Ti2Ta2VN5 (space group #107) was studied in RPBE, where its electronic density of states near the Fermi level (within about 0.2 eV) equals 0.497 states/eV per atom.

Within PBEsol, Ag2InSn (space group #187) (-0.75% uniaxial strain along [0001]) is found to have an electronic density of states near the Fermi level (within about 0.2 eV) of 0.394 states/eV per atom.

NiAs-type CrTe (-1% uniaxial strain along [11-20]) was studied in WC, where its electronic density of states near the Fermi level (within about 0.2 eV) equals 0.494 states/eV per atom, its mean carrier speed at the Fermi energy equals 3.780 10⁵ m/s, its spin polarization ratio near the Fermi energy equals 57.32 % and its largest atomic spin magnetic moment equals 3.735 Bohr magnetons. Experiment gives unstrained CrTe (NiAs type, P63/mmc) an ordered moment of 2.45 μB (for Cr).

L12 LaPb3 (space group Pm-3m) was studied in LDA, where its electronic density of states near the Fermi level (within about 0.2 eV) equals 0.706 states/eV per atom.

Within PBEsol, Co3PtNi3 (space group R3m) is found to have an electronic density of states near the Fermi level (within about 0.2 eV) of 1.266 states/eV per atom, a spin polarization ratio near the Fermi energy of -72.99 % and a largest atomic spin magnetic moment of 1.694 Bohr magnetons.

Within r²SCAN, ordered Ga0.4Al0.6 (space group #12) is found to have an electronic density of states near the Fermi level (within about 0.2 eV) of 0.376 states/eV per atom.

MoAl (space group #65) was studied in PBEsol, where its electronic density of states near the Fermi level (within about 0.2 eV) equals 0.553 states/eV per atom, its mean carrier speed at the Fermi energy equals 6.389 10⁵ m/s, its Hill shear modulus equals 85.41 GPa, its Young's modulus E in the Hill approximation equals 222.6 GPa, its polycrystalline Poisson's ratio ν (Hill average) equals 0.303 and its longitudinal wave velocity of the polycrystalline aggregate equals 6.670 km/s.

Within PBEsol, WMoN2 (space group P63/mmc) (-1.6% biaxial strain in the (0001) plane) is found to have an electronic density of states near the Fermi level (within about 0.2 eV) of 0.340 states/eV per atom, a strain energy per atom of 12.95 meV per atom and a ⟨σ∥⟩ (tension positive) of -13.47 GPa.

Within PBEsol, BiTe (space group #166) (+2.25% biaxial strain in the (0001) plane, other dimensions held) is found to have an electronic density of states near the Fermi level (within about 0.2 eV) of 0.657 states/eV per atom and a ⟨σ∥⟩ (tension positive) of 2.859 GPa.

WReS4 (space group P-6m2) (at 6 GPa) was studied in r²SCAN, where its electronic density of states near the Fermi level (within about 0.2 eV) equals 0.540 states/eV per atom.

A sheet of W4Te3S5 was studied in PBE, where its electronic density of states near the Fermi level (within about 0.2 eV) equals 0.216 states/eV per atom.

tetragonal BaNi2As2 (at 1.5 GPa) was studied in PBEsol, where its electronic density of states near the Fermi level (within about 0.2 eV) equals 0.775 states/eV per atom.